Simulation summary

Q: What does r²SCAN+rVV10 give for RbMo₃O₉ (P6/mmm, no. 191)?
A: The net transport spin polarization along the majority-spin direction is 0.0 %, the √⟨v_F²⟩ is 7.76 10⁵ m/s, the lowest Drude plasma frequency in any crystal direction is 2.82 eV, the ρλ product is 31.2 10⁻¹⁶ Ω m², the minimum ρλ over the transport axes is 18.3 10⁻¹⁶ Ω m² and the resistivity scaling figure of merit ρ0 × λ (worst axis) is 48.3 10⁻¹⁶ Ω m².

Task: estimate the r2SCAN result for Th₃Sb (I-4, no. 82).
Answer: net transport spin polarization along the majority-spin direction 0.0 %, lowest Drude plasma frequency in any crystal direction 1.55 eV, largest plasma energy ħω_p along any direction 1.67 eV, ρλ product 33.8 10⁻¹⁶ Ω m², minimum ρλ over the transport axes 32.1 10⁻¹⁶ Ω m² and resistivity scaling figure of merit ρ0 × λ (worst axis) 37.7 10⁻¹⁶ Ω m²

Q: What does r2SCAN give for CsPd₃PbSe₂ (R-3m, no. 166)?
A: The net transport spin polarization along the majority-spin direction is 39 %, the lowest Drude plasma frequency in any crystal direction is 0.35 eV, the largest plasma energy ħω_p along any direction is 1.77 eV, the ρλ product is 88.5 10⁻¹⁶ Ω m², the minimum ρλ over the transport axes is 60.9 10⁻¹⁶ Ω m² and the resistivity scaling figure of merit ρ0 × λ (worst axis) is 954.1 10⁻¹⁶ Ω m².

Task: estimate the r²SCAN+rVV10 result for Ti₂Mo₃Si₃ (I4/m, no. 87).
Answer: net transport spin polarization along the majority-spin direction 0.0 %, Fermi velocity vF 2.35 10⁵ m/s, lowest Drude plasma frequency in any crystal direction 2.47 eV, ρλ product 19.2 10⁻¹⁶ Ω m², minimum ρλ over the transport axes 16.2 10⁻¹⁶ Ω m² and resistivity scaling figure of merit ρ0 × λ (worst axis) 21.2 10⁻¹⁶ Ω m²

Q: What does r2SCAN give for TaNbB₄ (Immm, no. 71)?
A: The net transport spin polarization along the majority-spin direction is 0.0 %, the lowest Drude plasma frequency in any crystal direction is 7.82 eV, the largest plasma energy ħω_p along any direction is 8.68 eV, the ρλ product is 6.7 10⁻¹⁶ Ω m², the minimum ρλ over the transport axes is 6.1 10⁻¹⁶ Ω m² and the resistivity scaling figure of merit ρ0 × λ (worst axis) is 7.2 10⁻¹⁶ Ω m².

Task: estimate the r²SCAN+rVV10 result for PdGaO2 (R-3m).
Answer: net transport spin polarization along the majority-spin direction 0.0 %, √⟨v_F²⟩ 7.54 10⁵ m/s, lowest Drude plasma frequency in any crystal direction 1.08 eV, ρλ product 24.5 10⁻¹⁶ Ω m², minimum ρλ over the transport axes 16.7 10⁻¹⁶ Ω m² and resistivity scaling figure of merit ρ0 × λ (worst axis) 319.3 10⁻¹⁶ Ω m²

Q: What does r2SCAN give for KAg₆BiO₈ (Pm-3, no. 200)?
A: The net transport spin polarization along the majority-spin direction is 0.0 %, the lowest Drude plasma frequency in any crystal direction is 2.81 eV, the largest plasma energy ħω_p along any direction is 2.81 eV, the ρλ product is 20.7 10⁻¹⁶ Ω m², the minimum ρλ over the transport axes is 20.7 10⁻¹⁶ Ω m² and the resistivity scaling figure of merit ρ0 × λ (worst axis) is 20.7 10⁻¹⁶ Ω m².

Q: What does PBE give for ThPdAg (I4/mmm, no. 139)?
A: The net transport spin polarization along the majority-spin direction is 0.0 %.

Q: What does r²SCAN+rVV10 give for KPd₃Bi₄ (P-3m1, no. 164)?
A: The net transport spin polarization along the majority-spin direction is 0.0 %, the √⟨v_F²⟩ is 6.42 10⁵ m/s, the lowest Drude plasma frequency in any crystal direction is 1.83 eV, the ρλ product is 20.6 10⁻¹⁶ Ω m², the minimum ρλ over the transport axes is 15.0 10⁻¹⁶ Ω m² and the resistivity scaling figure of merit ρ0 × λ (worst axis) is 79.9 10⁻¹⁶ Ω m².

Task: estimate the r2SCAN result for Ta₂W₂Al₁₁ (C2/m, no. 12).
Answer: net transport spin polarization along the majority-spin direction 0.0 %, lowest Drude plasma frequency in any crystal direction 1.43 eV, largest plasma energy ħω_p along any direction 2.09 eV, ρλ product 38.1 10⁻¹⁶ Ω m², minimum ρλ over the transport axes 28.3 10⁻¹⁶ Ω m² and resistivity scaling figure of merit ρ0 × λ (worst axis) 54.8 10⁻¹⁶ Ω m²

Task: estimate the r²SCAN+rVV10 result for Y₃Zn₁₁ (Immm, no. 71).
Answer: net transport spin polarization along the majority-spin direction 0.0 %, √⟨v_F²⟩ 5.33 10⁵ m/s, lowest Drude plasma frequency in any crystal direction 3.49 eV, ρλ product 16.3 10⁻¹⁶ Ω m², minimum ρλ over the transport axes 11.6 10⁻¹⁶ Ω m² and resistivity scaling figure of merit ρ0 × λ (worst axis) 22.2 10⁻¹⁶ Ω m²

Task: estimate the r2SCAN result for Pt₂MnAl (Fm-3m, no. 225).
Answer: net transport spin polarization along the majority-spin direction 0.0 %, lowest Drude plasma frequency in any crystal direction 5.23 eV, largest plasma energy ħω_p along any direction 5.23 eV, ρλ product 13.0 10⁻¹⁶ Ω m², minimum ρλ over the transport axes 13.0 10⁻¹⁶ Ω m² and resistivity scaling figure of merit ρ0 × λ (worst axis) 13.0 10⁻¹⁶ Ω m²